According to rev-vdW-DF2, the band of the symmetric C-H stretch of CH3 bonded to O (3 modes per cell) at the reacting site before the step O-Hf(OMe)3* + H2O → O-Hf(OH)(OMe)2* + MeOH (earlier: Hf(OMe)4 monomer binds at O-H and loses OMe as MeOH) on α-cristobalite SiO2(101) with 4.9 single silanols per nm² (1.6 nm² cell) (remark: such values missed their lab check in r2SCAN+rVV10) has an ω<sub>harm</sub> (intensity-weighted mean) of 2906 1/cm.